First-principles data

| Crystal | Space group | System | Method | Remark | net spin moment [μ_B/atom] |
|---|---|---|---|---|---|
| Sc2RuSn | - | (110)-oriented film, thickness t ≈ 9 Å (ordered-cell indices), Fe substitution at the outermost Ru sites | GGA-PBEsol | - | 0.13 |
| (0001) Fe2Al surface | P-3m1, No. 164 | 10.2 Å thin film | HSE06 hybrid DFT | - | 1.78 |
| (110) TiVRuSn surface | F-43m, No. 216 | 4.4 Å thin film | HSE06 hybrid DFT | - | 0.75 |
| V3RuTe6 | R-3, No. 148 | - | HSE06 hybrid DFT | not the ground state | 0.61 |
| MnSb2O6 | P-31m | (11-20) surface, 5.2 Å film | r2SCAN meta-GGA | doubtful: the cell's symmetry or starting geometry may have kept it from a lower structure | 0.33 |
| K2NiCl5 | I4mm, No. 107 | - | optPBE-vdW | - | 0.12 |
| PdFeTe2 | P-3m1, No. 164 | - | GGA-PBEsol | - | 0.14 |
| (11-20) Co2NiCu surface | R3m, No. 160 | 3.7 Å thin film | HSE06 hybrid DFT | - | 1.25 |
| InFeTa2O8 | Cm, No. 8 | - | HSE06 hybrid DFT | - | 0.42 |
| LiCeSn2 | Cmcm | - | PBEsol+SOC | - | 0.22 |
| WCo3Al2 | P4/mmm | (110) surface, 3.9 Å film | PBEsol+SOC | - | 0.28 |
| (100) Y2MnAsO8 surface | I-4m2, No. 119 | 3.5 Å thin film | r²SCAN+rVV10 | - | 0.17 |
| RbMnSe2 | I-4m2, No. 119 | - | vdW-DF-cx | - | 1.00 |
| BaSrTiRuO6 | F-43m, No. 216 | - | r²SCAN+D3(BJ)-ATM | - | 0.20 |
| FeCuO | P4/nmm, No. 129 | - | GGA-PBEsol | not the ground state | 1.03 |
| NiNbO4 | C2/m | (100) surface, 11.4 Å film | r2SCAN meta-GGA | - | 0.17 |
| Hf2Ti2VSe10 | C2/m | - | GGA-PBEsol | - | 0.09 |
| CmCl3 | P6_3/m, No. 176 | - | MS0 | - | 1.75 |
| (010) Fe5Si surface | Cmmm, No. 65 | 11.8 Å thin film | HSE06 hybrid DFT | - | 2.24 |
| Cu3O2F2 | P21/c | (010) surface, 6.0 Å film | HSE06 hybrid DFT | doubtful: two programs disagree under PBEsol | 0.43 |
| (100) Pt7Ni4 surface | P-1, No. 2 | 9.1 Å thin film | GGA-PBEsol | - | 0.45 |
| MnFe2Co3 | P4/mmm, No. 123 | - | r2SCAN meta-GGA | - | 2.33 |
| IrCo2NiGa4 | R-3m, No. 166 | - | vdW-DF-C09 | - | 0.16 |
| (100) Tl2MnSiSe4 surface | I-42m, No. 121 | 4.0 Å thin film | HISS | not the ground state | 0.62 |